First-principles data

When hexagonal BaPdTe (barium palladium telluride) (space group P-6m2) is calculated with r2SCAN, the unit-cell parameter a is 4.723 Å and the c lattice constant is 13.72 Å.
When a film, in (001) orientation, of MgYPd intermetallic (about 13 Å thick (on the ordered crystal's own axes)) is calculated with r2SCAN, the computed band-gap energy is 0.00 eV.
When the point defect $\mathrm{V_{Mn}}$ (q = 0) in tetragonal MnAgAl$_{2}$ intermetallic (space group P4/mmm) (32-atom cell) is calculated with r2SCAN, the average nearest-neighbor outward relaxation at the defect site is -0.039 Å and the maximum host-atom displacement is 0.114 Å.
When the point defect $\mathrm{V_{Zn}}$ (q = 0) (site 3 of 4) in monoclinic HfZr$_{2}$NbZn$_{8}$ intermetallic (space group Cm) (36-atom cell, from the pure elements) is calculated with PET-OMat-S (machine-learned potential), the E$_{form}$ is 1.75 eV.